When Cu2AlGaO4 (P-6m2) (2 + 2 superlattice) is calculated with MACE-MPA-0 (machine-learned potential), the heat of formation is -1.8 eV/atom.
We ran r2SCAN on a sheet of Ti2PSe2 (remark: doubtful: it includes the strain energy of another functional's geometry) and found that its heat of formation is -1.3 eV/atom.